Simulation summary

formula & case & method & remark & adsorption energy (negative if bound) [eV] \\
\hline
CrO2Cl2 adsorbed on α-cristobalite SiO2(101) with 4.9 single silanols per nm² & coverage 0.61 per nm², intact & ωB97M-V//r2SCAN+rVV10 & the same calculation in r2SCAN+rVV10 missed its lab check & -0.43 \\